{"formula": "Ca₂FeCo₃Si₄", "sg": "C222", "xc": "r2SCAN meta-GGA", "mean distance from Co to its 4 nearest neighbours [Å]": 2.250}
{"formula": "Ca2Pd2CoNiP4", "sg": "C222", "xc": "r2SCAN meta-GGA", "mean distance from Co to its 4 nearest neighbours [Å]": 2.365}
{"formula": "CoCuCrS₄", "sg": "P222", "xc": "r2SCAN+rVV10", "remark": "doubtful", "mean distance from Co to its 4 nearest neighbours [Å]": 2.196}